ZrTaVIr3Sn2Bi in Cm, no. 8; r2SCAN; density 12.28 g/cm3; decomposition energy ΔEd (compound minus competing phases) 52 meV atom⁻¹; cohesive energy Ec 5.96 eV atom⁻¹
CaHf7S12 in C2, no. 5; r2SCAN; atomic volume 20.5 Å³/atom
α-SnO in P4/nmm; HSE06; calculated smallest direct band-gap energy Eg,dir 2.58 eV [measured: smallest direct gap = 2.27 eV]
delafossite LaCuO2 in R-3m, no. 166; r2SCAN; electron DOS mass 1.92 m_0; hole density-of-states effective mass 17.22 m_0; average effective mass of holes with the r²SCAN functional 3.58 m_0; minimum CB to CB+1 separation ΔE_min around the CBM 1.60 eV; lightest principal electron mass 0.69 m_0; electron effective mass in the heaviest direction 1.18 m_0